Calculations on Kurrol's salt (NaPO3) in P21/c with r2SCAN yield a bulk elastic modulus of 41 GPa.
Calculations on cubic gallium aluminum antimonide (GaAl3Sb4) in P-43m with HSEsol yield a high-frequency dielectric constant of 10.81, a lowest optical phonon frequency at Γ of 63 cm-1 and a maximum zone-center phonon frequency with LO-TO splitting of 347 cm-1.
With r2SCAN+rVV10, we obtain for trigonal strontium bismuth telluride (Sr2Bi2Te5) in P-3m1 an atomic volume of 36.1 Å^3/atom.
With r2SCAN+rVV10, we obtain for ullmannite-type PdSbTe a bulk elastic modulus of 91 GPa.
Calculations on hexagonal scandium indium nitride (Sc4InN3) in P6_3/mmc with r2SCAN yield a bulk elastic modulus of 143 GPa.
Calculations on Pa2ZnAl3 in P63/mmc with r2SCAN yield a ΔEf of -0.30 eV/atom.
With PBEsol, we obtain for hexagonal lithium nickel nitride (Li5Ni3N3) in P-62m an electrical resistivity at 300 K of 3.3 μΩ-cm.
With r2SCAN, we obtain for tetragonal Sc-Rh-Al compound Sc2RhAl in P4/mmm a ΔEf of -0.76 eV/atom.
Calculations on tetragonal cadmium gold oxide (CdAu2O4) in I4_1/amd with r2SCAN+U yield a density of 8.61 g/cc and a decomposition energy (negative if stable) of 156 meV atom⁻¹.
Experiment gives Tl2O3 (Ia-3) a formation enthalpy of -390.6 kJ/mol (298 K). With PBE0, we obtain for corundum-type dithallium trioxide a ΔEf of -0.58 eV/atom.
With r2SCAN, we obtain for hexagonal Ru-Rh compound Ru3Rh7 in P-6m2 a bulk elastic modulus of 297 GPa.
With r2SCAN+rVV10, we obtain for Y7Cu3Te12 in P1 an atomic volume of 30.6 Å^3/atom.